{"compound": "CoCu", "space_group": "P-6m2", "method": "PBEsol", "elastic stiffness c11 [GPa]": 336.7, "elastic stiffness c12 [GPa]": 185.3, "elastic stiffness c13 [GPa]": 108.0, "elastic stiffness c33 [GPa]": 343.1, "elastic stiffness c44 [GPa]": 54.12}
{"compound": "C (carbon)", "space_group": "Fd-3m", "system": "neutral vacancy (V_C), 54 atoms per supercell, pure elements as reference", "method": "r2SCAN", "remark": "doubtful: it includes the strain energy of another functional's geometry", "defect formation enthalpy ΔHf [eV]": 6.42, "expt.": "C (graphite, P63/mmc): vacancy formation energy = 7 eV"}
{"compound": "Zr2TiSnS8", "space_group": "C2/m", "system": "neutral Sn-on-S antisite (next to 1 Sn and 2 Zr), 24-atom cell", "method": "PBE", "remark": "doubtful: the moment doesn't fit the electron count, so bands are partly filled on this k-mesh", "total spin moment ms of the cell [Bohr magnetons]": 0.755, "largest single-site spin moment (m_max) [Bohr magnetons]": 0.322}
{"compound": "HfSn2", "space_group": "P6222", "system": "(0001) surface, 7.7 Å film", "method": "PBE", "vacuum work function [eV]": 4.03}
{"compound": "Zr2Pt3S2Se8", "space_group": "P-3m1", "method": "vdW-DF", "density of states within about 0.4 eV of the Fermi energy [states/eV per atom]": 0.166}
{"compound": "Cd3Hg3S3Te2Se", "space_group": "P31m", "system": "Al-for-Hg substitution (Al_Hg), 1 of 9 replaced", "method": "BLYP+D3(BJ)", "calculated highest occupied to lowest unoccupied eigenvalue gap [eV]": 0.000}
{"compound": "Cu2GaScO4", "space_group": "P-3m1", "system": "neutral O monovacancy (V_O) (next to 1 Cu), periodic cell with 32 atoms", "method": "PBEsol", "displacement d_max of the most displaced host atom [Å]": 0.333}
{"compound": "(11-20)-oriented CuSi2P3 surface", "space_group": "P3m1", "system": "7.5 Å slab", "method": "PBE", "surface energy σ [J/m2]": 0.53}
{"compound": "rock-salt PbSe", "space_group": "Fm-3m", "system": "(110) surface, 11.0 Å film", "method": "r2SCAN+rVV10", "remark": "doubtful: it includes the strain energy of another functional's geometry", "surface energy σ [J/m2]": 0.64}
{"compound": "CsPbBr2Cl", "space_group": "P4/mmm", "method": "PET-OMAD-S (machine-learned potential)", "G_Hill [GPa]": 7.70, "polycrystalline Young's modulus (Hill) [GPa]": 20.67, "largest normal-mode wavenumber at the simulation cell's Brillouin-zone center [1/cm]": 132.2, "ν_VRH": 0.343, "polycrystalline longitudinal sound velocity [km/s]": 2.648, "polycrystalline shear wave velocity [km/s]": 1.296}
{"compound": "CoC2N2S2", "space_group": "C2/m", "system": "isolated sheet, 1L", "method": "PET-OMat-S (machine-learned potential)", "remark": "doubtful: it includes the strain energy of another functional's geometry", "formation energy [eV/atom]": 0.12}
{"compound": "(110)-oriented W2CoNi surface", "space_group": "Pmmm", "system": "8.7 Å slab", "method": "revPBE", "density of states within about 0.2 eV of the Fermi energy [states/eV per atom]": 1.080}
{"compound": "Mg4SnSiO8", "space_group": "F-43m", "method": "mBJ", "calculated largest spacing between adjacent energy levels near the Fermi level [eV]": 5.176, "calculated highest occupied to lowest unoccupied eigenvalue gap [eV]": 5.176}
{"compound": "HfSTe", "space_group": "P3m1", "system": "sheet, 3 layers", "method": "r2SCAN", "remark": "doubtful", "vacuum work function [eV]": 4.80}
{"compound": "Al3PAs2", "space_group": "P3m1", "method": "r2SCAN+D3(BJ)", "remark": "doubtful: it includes the strain energy of another functional's geometry", "formation energy [eV/atom]": -0.63}
{"compound": "ScInGaN3", "space_group": "P3m1", "method": "RPBE", "average electron effective mass [m_0]": 0.39}
{"compound": "NaW7", "space_group": "P-4m2", "method": "PBE", "density of states within about 0.4 eV of the Fermi energy [states/eV per atom]": 0.674, "enthalpy of mixing ΔH_mix with respect to pure Pm-3n sodium and Pm-3n tungsten [meV per atom]": 553.8}
{"compound": "(100)-oriented AgCuAl2 surface", "space_group": "Imm2", "system": "5.8 Å slab", "method": "PET-MAD-S 1.6 (machine-learned potential)", "surface energy σ [J/m2]": 1.09}
{"compound": "ZrSnSe4", "space_group": "C2/m", "system": "neutral Zr vacancy, 36-atom cell, from the pure elements", "method": "LDA", "remark": "doubtful: it includes the strain energy of another functional's geometry", "defect formation enthalpy ΔHf [eV]": 7.36}
{"compound": "rutile SnO2", "space_group": "P42/mnm", "system": "(100) surface, 7.3 Å film", "method": "r2SCAN", "calculated band gap Eg [eV]": 2.12, "expt.": "SnO2 (P42/mnm): band gap = 3.5 eV (n-type electrode)"}
{"compound": "2H-tungsten diselenide", "system": "S-for-Se substitution (S_Se), 1 of 16 replaced", "method": "PBE+D3(BJ)", "unit-cell parameter a [Å]": 3.272, "c-axis lattice parameter [Å]": 12.76, "doped-site bond distance d_avg, averaged over the 3 nearest neighbours [Å]": 2.411, "per-atom volume change ΔV/V0 [%]": -0.717}
{"compound": "Co2HfSi2", "space_group": "I4/mmm", "system": "(100) surface, 7.5 Å film", "method": "optB86b-vdW", "density of states within about 0.2 eV of the Fermi energy [states/eV per atom]": 1.013}
{"compound": "cubic Ag2O", "space_group": "Pn-3m", "system": "(111) surface, 5.4 Å film", "method": "LDA", "calculated lowest direct bandgap [eV]": 0.706, "expt.": "bulk Ag2O (Pn-3m): band gap = 1.2 eV (approximate value)"}
{"compound": "(001)-oriented Pt3Pd2 surface", "space_group": "C2/m", "system": "8.7 Å slab", "method": "PBEsol", "density of states within about 0.2 eV of the Fermi energy [states/eV per atom]": 1.746}
{"compound": "(101)-oriented Th3Si2 surface", "space_group": "P4/mbm", "system": "5.4 Å slab", "method": "r2SCAN", "vacuum work function [eV]": 3.11}
{"compound": "Al3Ni", "space_group": "Pm-3m", "method": "EAM (force field)", "cell volume per atom [Å^3/atom]": 13.7}
{"compound": "SnSTe", "space_group": "P3m1", "system": "isolated sheet, number of layers: 3", "method": "r2SCAN+D3(BJ)", "remark": "doubtful", "vacuum work function [eV]": 5.71}
{"compound": "tetrataenite (NiFe)", "system": "(101) facet, 12.1 Å slab", "method": "PBEsol", "vacuum work function [eV]": 5.04}
{"compound": "GaAl4P3Sb2", "space_group": "R3m", "system": "(11-20) surface, 8.1 Å film", "method": "PBEsol", "mean nearest-neighbor separation [Å]": 2.434, "film thickness (nucleus to nucleus) [Å]": 7.376, "shortest interatomic distance [Å]": 2.324}
{"compound": "(11-20)-oriented Pd2AuSn2 surface", "space_group": "P3m1", "system": "6.7 Å slab", "method": "PBEsol", "remark": "doubtful", "density of states within about 0.2 eV of the Fermi energy [states/eV per atom]": 0.423}
{"compound": "ZrTi3Si4", "space_group": "Pm", "system": "neutral Zr monovacancy (V_Zr), periodic cell with 32 atoms", "method": "PBE", "mean outward NN displacement Δr around the defect [Å]": -0.119, "displacement d_max of the most displaced host atom [Å]": 0.167}
{"compound": "MgSbSe3", "space_group": "R-3", "system": "isolated sheet, number of layers: 2", "method": "HSE06", "calculated band gap Eg [eV]": 1.74}